Within r2SCAN+rVV10, the reaction Mo(CO)6 → Mo(CO)5* + CO* (and then CO leaves to the gas) on Cu(100) carrying one Cl per two surface atoms in fourfold hollows, c(2×2) ordered (1.01 nm² supercell) is found to have a net Bader charge of the reacting Cu atom at the TS of 0.25 e, a net Bader charge of the reacting Cl atom at the TS of -0.57 e, a net Bader charge of the reacting Mo atom at the TS of 1.40 e and a net Bader charge of the reacting C atom at the TS of 1.15 e.